DFT results

Compound; System; Functional; Remark; Result
methylated amorphous SiO2 (a model of SiOCH), with 2.8 Si-CH3 and 1.4 OH per nm²; reaction O-H* + Ni(dmap)2 → O-Ni(dmap)* + Hdmap (Ni(dmap)2 = bis(1-dimethylamino-2-propoxo)nickel), 1.45 nm² cell; optB88-vdW//r2SCAN+rVV10; "not checked against measurements; one patch of a glass that a learned potential made; the slab may have a lower form"; "ΔE, separated reactants → adsorbed products -0.90 eV; overall reaction energy, separated reactants to separated products 0.33 eV; E_des of the gaseous product 1.23 eV"
amorphous HfO2 with 6.7 OH per nm²; "reaction [CHO2]* + Hf(NMe2)4 → NMe2* + [CHO2]Hf(NMe2)3* (Hf(NMe2)4 = tetrakis(dimethylamido)hafnium) at a full inhibitor layer of HCOOH (bound by HCOOH + OH* → CHO2* + H2O; 6.7 per nm²), less one molecule per cell,, 1.19 nm² cell"; HSE06-D3(BJ)//r2SCAN+rVV10; "not checked against measurements; one patch of a glass that a learned potential made"; ΔE, separated reactants → adsorbed products -1.72 eV
clean Co(0001); "reaction Hf(MeCp)2Me2 → C14H19Hf* + H* (by C-H scission; Hf(MeCp)2Me2 = dimethylbis(methylcyclopentadienyl)hafnium), lateral cell area: 1.47 nm²"; RPBE//r2SCAN+rVV10; not checked against measurements; annealed-surface reaction energy, separated reactants to adsorbed products 1.59 eV
amorphous MoO₃ with 4.1 × 10¹⁴ OH/cm² (model of Mo native oxide); "reaction O-H* + MoO2Cl2 → O-MoO2Cl* + HCl at a full inhibitor layer of ethanol (bound by EtOH + OH* → C2H5O* + H2O; 3.4 per nm²), lateral cell area: 1.46 nm²"; r2SCAN+rVV10; "not checked against measurements; one patch of a glass that a learned potential made"; ΔE, separated reactants → adsorbed products 0.08 eV
clean Cu(111); "reaction [C4H9S]* + HfCp(OMe)3 → OMe* + [C4H9S]Hf(C5H5)(OMe)2 (HfCp(OMe)3 = (cyclopentadienyl)trimethoxohafnium) at a full inhibitor layer of butanethiol (bound by BuSH → C4H9S* + ½ H2; 6.1 per nm²), less one molecule per cell,, lateral cell area: 1.48 nm²"; rev-vdW-DF2//r2SCAN+rVV10; not checked against measurements; overall reaction energy, separated reactants to separated products 1.67 eV
amorphous WO₃ with 4.1 × 10¹⁴ OH/cm² (model of W native oxide); "reaction O-H* + MoO2Cl2 → O-MoO2Cl* + HCl at a full inhibitor layer of trimethoxy(propyl)silane (bound by Si(nPr)(OMe)3 + H* → SiC5H13O2* + CH4O; 2.0 per nm²), less one molecule per cell,, lateral cell area: 1.46 nm²"; HSE06-D3(BJ)//r2SCAN+rVV10; "not checked against measurements; one patch of a glass that a learned potential made"; ΔE, separated reactants → adsorbed products -0.58 eV
TiN (100), bare; "reaction [C11H19O2]* + Mo(CO)6 → [C11H19O2]Mo(CO)5* + CO at a full inhibitor layer of 2,2,6,6-tetramethyl-3,5-heptanedione (enol) (bound by Hthd → C11H19O2* + ½ H2; 1.7 per nm²), lateral cell area: 1.78 nm²"; r2SCAN+rVV10; not checked against measurements; overall reaction energy, separated reactants to separated products 1.16 eV
clean Ru(0001); "reaction C2H5S2* → C2H4 + HS* + S* at a full inhibitor layer of 1,2-ethanedithiol (bound by ethanedithiol → C2H5S2* + ½ H2; 3.2 per nm²), lateral cell area: 1.57 nm²"; RPBE//r2SCAN+rVV10; "r2SCAN+rVV10 missed its lab check on layers' densities and losses; other bonds change too; the products may lie far above their lowest places"; ΔEr (products adsorbed on the surface) -1.85 eV
amorphous Al2O3 with 7.2 F per nm²; reaction F* + Hf(MeCp)2Me(OMe) → OMe* + Hf(MeCp)2MeF (Hf(MeCp)2Me(OMe) = methoxo(methyl)bis(methylcyclopentadienyl)hafnium), 2.22 nm² cell; ωB97M-V//r2SCAN+rVV10; "not checked against measurements; one patch of a glass that a learned potential made; the slab has a lower form"; "ΔE, separated reactants → adsorbed products -1.50 eV; overall reaction energy, separated reactants to separated products -0.07 eV; E_des of the gaseous product 1.42 eV"
Si(100)-(2×1), with one H on each dimer atom, carrying the product of Si-H* + Ru(C6H6)(chd) → Si-Ru(C6H6)(chd·H)*; reaction Ru(C6H6)(chd·H)* + H2 → RuH(C6H6)* + chd·H2, lateral cell area: 1.18 nm²; HSE06-D3(BJ)//r2SCAN+rVV10; "not checked against measurements; the gaseous product is hardly bound there"; ΔE, separated reactants → adsorbed products 0.30 eV
clean W(110); "reaction SiH2I2 → SiH2I* + I* at a full inhibitor layer of butanethiol (bound by BuSH → C4H9S* + ½ H2; 6.1 per nm²), less one molecule per cell,, lateral cell area: 1.48 nm²"; optB88-vdW//r2SCAN+rVV10; "not checked against measurements; a product has no bond to the surface, and might desorb; other bonds change too; the inhibitors move aside, over an unknown barrier; the reference layer relaxed to a lower form"; ΔE, separated reactants → adsorbed products -2.24 eV
AlN(0001), with NH2 on three in four of the top Al atoms and NH3 on the rest, carrying the product of N-H* + MoCp2H2 → N-MoH2(C5H5)* + CpH; reaction MoH2(C5H5)* + H2 → MoH3* + CpH, lateral cell area: 1.00 nm²; HSE06-D3(BJ)//r2SCAN+rVV10; "not checked against measurements; the polar slab has an unscreened field; the precursor's own reaction is doubtful"; "ΔE, separated reactants → adsorbed products -0.12 eV; overall reaction energy, separated reactants to separated products 1.94 eV; E_des of the gaseous product 2.07 eV"
wz-CoO(0001) with 5.7 bridging OH nm⁻², as a model of the native oxide on cobalt; "reaction O-H* + Hf(NMe2)4 → O-Hf(NMe2)3* + HNMe2 (Hf(NMe2)4 = tetrakis(dimethylamido)hafnium) at a full inhibitor layer of bis(dimethylamino)dimethylsilane (bound by SiMe2(NMe2)2 + H* → SiC4H12N* + C2H7N; 2.8 per nm²), less one molecule per cell,, lateral cell area: 1.40 nm²"; optB88-vdW//r2SCAN+rVV10; "not checked against measurements; this method nearly closes the oxide's gap"; "ΔE, separated reactants → adsorbed products -0.72 eV; overall reaction energy, separated reactants to separated products -0.47 eV"
bare Mo(110); "reaction MoF6 → MoF4* + F* + F* at a full inhibitor layer of aniline (bound by aniline → C6H6N* + ½ H2; 2.6 per nm²), less one molecule per cell,, 1.54 nm² cell"; r2SCAN+rVV10; not checked against measurements; ΔE, separated reactants → adsorbed products -4.56 eV